DFT results

A C atom (in C11H10Co2O5; bonded to 2 C and 2 Co) of the adsorbed product of the step CCTBA → CO* + C11H10Co2O5* (CCTBA dissociates at its Co-C bond) on bare alpha-Al2O3 (0001) (adsorbed at a surface density of 0.73 × 10¹⁴ per cm²) was studied in r2SCAN+rVV10 (remark: the product may have lower forms), where its shortest C-C bond distance equals 1.33 angstrom, its longest C–C bond equals 1.51 angstrom, its shortest C–Co bond equals 1.94 angstrom, its longest C–Co bond length equals 2.06 angstrom and its z − z(top heavy atom of the adsorbate-free surface) equals 3.5 angstrom.